## RuAu3P3 (P-31m)
r2SCAN+rVV10 results
ΔH$_f$: -0.09 eV per atom

## InGaV$_2$O$_6$ (P$\bar{1}$, no. 2)
r2SCAN+U results
ΔH$_f$: -2.23 eV per atom

## anatase-type SnO$_2$
DFT-r2SCAN results
ΔH$_f$: -1.78 eV per atom
measured: SnO2 (P42/mnm): formation enthalpy -570 kJ/mol

## Ta$_3$SiBi$_2$ (C2, no. 5)
r2SCAN+rVV10 results
ΔH$_f$: -0.22 eV per atom

## InGe$_2$ (I4$_1$/amd, no. 141)
DFT-r2SCAN results
ΔH$_f$: 0.12 eV per atom

## rutile-type CrO$_2$
r2SCAN+U results
ΔH$_f$: -2.08 eV per atom
measured: formation enthalpy -582 kJ/mol, or -2.01 eV/atom (298 K)

## MgNi$_3$P$_2$ (Amm2, no. 38)
DFT-r2SCAN results
ΔH$_f$: -0.56 eV per atom

## SnRu$_2$Se$_4$ (P1, no. 1)
r2SCAN+rVV10 results
ΔH$_f$: -0.42 eV per atom

## La$_4$YTi$_4$N$_{10}$ (C2/m, no. 12)
DFT-r2SCAN results
ΔH$_f$: -1.40 eV per atom

## La$_4$B$_6$O$_{15}$ (I$\bar{4}$3d, no. 220)
DFT-HSE06 results
ΔH$_f$: -2.91 eV per atom

## NaCuMnGeO$_4$ (I$\bar{4}$, no. 82)
r2SCAN+U results
ΔH$_f$: -1.69 eV per atom

## Li$_3$Co$_3$Ga$_4$ (P$\bar{3}$, no. 147)
DFT-r2SCAN results
ΔH$_f$: -0.17 eV per atom

## SrSnGeO$_5$ (Pbam, no. 55)
DFT-r2SCAN results
ΔH$_f$: -2.24 eV per atom

## PrZn3MnN4 (P-42m)
DFT-r2SCAN results
ΔH$_f$: -0.30 eV per atom

## SrAgAuGe (Pmm2)
DFT-r2SCAN results
ΔH$_f$: -0.55 eV per atom

## In$_2$SbTe$_5$ (Cm, no. 8)
r2SCAN+rVV10 results
ΔH$_f$: -0.27 eV per atom